First-principles data

| Formula | Space group | Case | Functional | Remark | Result |
|---|---|---|---|---|---|
| PbSi₂CGe₂ | P3m1 | (112̄0)-plane biaxial strain: +3%, cell clamped out of plane | r2SCAN | - | lowest optical phonon frequency at Γ (imaginary shown as negative) 61.42 cm^-1 |
| BaPd4O8 | R-3m | - | r2SCAN-L | doubtful: a missing or small moment may come from starting with too little spin, or none | DOS near EF (about ±0.4 eV) 0.830 states/eV per atom |
| LiCaP | P4/nmm | - | PBEsol | - | lowest optical phonon frequency at Γ (imaginary shown as negative) 147.2 cm^-1 |
| Ca2Ag8ZnHg | P-6m2 | - | PBEsol | - | incompressibility 81 GPa |
| MnRh2Al3 | P4/mmm | +3% biaxial strain in the (110) plane | MACE-MPA-0 (machine-learned potential) | - | lowest optical phonon frequency at Γ (imaginary shown as negative) 80.59 cm^-1 |
| WAl | P4/mmm | - | SevenNet-0 (machine-learned potential) | - | mean atomic volume 15.5 Å^3/atom |
| Ca₂AuGa₃ | Cm | - | PBEsol | - | mean atomic volume 20.6 Å^3/atom |
| In2Ga5Sb7 | R3m | - | LDA | doubtful: it includes the strain energy of another functional's geometry | E_form -0.11 eV/atom |